First-principles data

CsFeS2O8 (P-3, #147) by r2SCAN+U → net moment 0.00 μB per atom
Ga5P3Se3 (Pmm2, #25) by r2SCAN + SOC (remark: The undoped crystal's own electrons and holes change the coefficient by 10 μV/K or more up to 10¹⁸ per cm³ at 900 K, and the second set's often at heavier doping and lower temperature too. Those values hang on the gap, and on giving electrons and holes the same relaxation time. r2SCAN usually makes a gap too narrow. HSE06 gives these bands a gap of 1.58 eV) → undoped Seebeck coefficient (600 K) -512 μV/K, undoped Seebeck coefficient (900 K) -382 μV/K
Na2KP3O9 (P-1, #2) by r2SCAN → mean on site force constant (K) 39 N/m, mean on site force constant (Na) 45 N/m, mean on site force constant (P) 1034 N/m, mean on site force constant (O) 376 N/m
L12 FeNi3 (Pm-3m) by PBEsol → electron phonon coupling lambda (carriers by spin, minority) 0.24, transport electron phonon coupling (carriers by spin, minority) 0.30
LiVO2 (C2/m), at 600 K by r2SCAN+U → frequency below which heat is carried in 100 nm grains (50%) 171 cm-1, frequency below which heat is carried in 100 nm grains (90%) 461 cm-1
Ta2Sr6O11 (P1, #1) by r2SCAN → strongest Raman line 796 cm-1, strongest Raman line percent of area 11, strongest Raman line efficiency 28 ×10⁻⁹ per cm per sr, total Raman efficiency 250 ×10⁻⁹ per cm per sr, mean electronic permittivity 3.62
InNiLa3S7 (P63, #173) by r2SCAN → thermal pressure at 300 K (a) 1.5 MPa/K, thermal pressure at 300 K (b) 1.5 MPa/K, thermal pressure at 300 K (c) 1.6 MPa/K
orthorhombic CuGeO3 (Pmma, #51), temperature: 600 K by r2SCAN+rVV10 → frequency below which heat is carried (50%) 105 cm-1, frequency below which heat is carried (90%) 267 cm-1
SrVO6P (P21/c, #14), temperature: 600 K by r2SCAN → lattice thermal conductivity within one 100 nm grain (a) 1.0 W/(m K), lattice thermal conductivity within one 100 nm grain (b) 1.4 W/(m K), lattice thermal conductivity within one 100 nm grain (c) 1.4 W/(m K)
Ga2BaGe2O8 (P21/c, #14), temperature: 600 K by r2SCAN → lattice thermal conductivity 1.4 W/(m K), isotopically pure lattice thermal conductivity 1.4 W/(m K), lattice thermal conductivity in 100 nm grains 1.2 W/(m K), lattice thermal diffusivity 0.57 mm²/s, isochoric heat capacity 2.39 MJ/(m³ K), heat capacity weighted anharmonic linewidth percent of frequency 5.0
W (Pm-3n, #223), temperature: 300 K by r2SCAN (remark: metallic, and in good metals electrons carry most of the heat; the lattice part leaves out scattering by electrons, so may be too high) → electronic thermal conductivity by Wiedemann Franz at 300 K 58 W/(m K), lattice thermal conductivity 69 W/(m K), isotopically pure lattice thermal conductivity 79 W/(m K), lattice thermal conductivity in 100 nm grains 31 W/(m K), lattice thermal diffusivity 28 mm²/s, isochoric heat capacity 2.45 MJ/(m³ K), heat capacity weighted anharmonic linewidth percent of frequency 0.10 [experiment: W (bcc, Im-3m): thermal conductivity 167 W/(m K) (273 to 373 K)]
CoCs2SiO4 (Cmc21, #36) by r2SCAN+U and HSE06 → largest longitudinal e 0.02 C/m², largest longitudinal d 1.5 pC/N, size of hydrostatic d 0.5 pC/N, largest thickness coupling k2 0.0 %, largest shear thickness coupling k2 0.2 %, largest clamped film e31f 0.08 C/m²
TiO5S (Pnma, #62), free carriers (electrons) by r2SCAN + SOC → Seebeck coefficient at 900 K (doping 1e+18 per cm³) -759 μV/K, Seebeck coefficient at 900 K (doping 1e+19 per cm³) -560 μV/K, Seebeck coefficient at 900 K (doping 1e+20 per cm³) -361 μV/K, Seebeck coefficient at 900 K (doping 1e+21 per cm³) -161 μV/K
L21 GaHfNi2 by PBEsol + SOC → plasma energy 4.2 eV, root mean square Fermi speed 0.36 ×10⁶ m/s, coupling weighted logarithmic mean phonon energy 8.6 meV, coupling weighted root mean square phonon energy 12 meV, lambda times mean square phonon energy 130 meV², phonon energy below which half of lambda lies 7.6 meV
WPdBaO6 (P312, #149), temperature: 600 K by r2SCAN → lattice thermal conductivity 2.0 W/(m K), isotopically pure lattice thermal conductivity 2.0 W/(m K), lattice thermal conductivity in 100 nm grains 1.7 W/(m K), lattice thermal diffusivity 0.80 mm²/s, isochoric heat capacity 2.52 MJ/(m³ K), heat capacity weighted anharmonic linewidth percent of frequency 3.7
YNaS2 (R-3m, #166), temperature: 300 K by r2SCAN → lattice thermal conductivity within one 100 nm grain (a) 4.7 W/(m K), lattice thermal conductivity within one 100 nm grain (b) 4.7 W/(m K), lattice thermal conductivity within one 100 nm grain (c) 1.5 W/(m K)
Zn3B7O13F boracite by r2SCAN → isochoric specific heat at 298 K 0.647 J/(g K)
1T-VCl2 by r2SCAN+U+rVV10 → mean on site force constant (V) 152 N/m, mean on site force constant (Cl) 96 N/m
K2CdPb (Cmcm) by r2SCAN → largest Pockels coefficient 0.00 pm/V, largest n3r 0.00 pm/V, largest n3r over the permittivity along the field 0.00 pm/V
TiCrAgS4 (Cm, #8) by r2SCAN and PBEsol+U → strongest infrared line 76 cm-1, strongest infrared line's intensity 1444 km/mol, total infrared intensity 5215 km/mol, highest polar longitudinal frequency 385 cm-1
TiC2O6 (P21/c, #14) by r2SCAN → mean longitudinal polar phonon 93 meV
ScAgTe2 (P-3m1, #164) by HSE06 + SOC → undoped Seebeck coefficient with scattering by density of states (300 K) 853 μV/K, undoped Seebeck coefficient with scattering by density of states (600 K) 434 μV/K, undoped Seebeck coefficient with scattering by density of states (900 K) 291 μV/K
L12 IrMn3 by r2SCAN → magnetisation 0.78 T, spin polarisation at Fermi level -37 %
RbKB2H8 (R-3m, #166) by r2SCAN → rms displacement at 298 K (H, c) 0.226 Å, rms displacement at 298 K (H, perpendicular to c) 0.220 Å